Computed values

When In₃V₃N₈ [Pm] ((001)-plane biaxial strain: +3.6%) is calculated with DFT (LDA) (remark: doubtful), the hole effective mass (harmonic mean over directions) is 1.475 m0.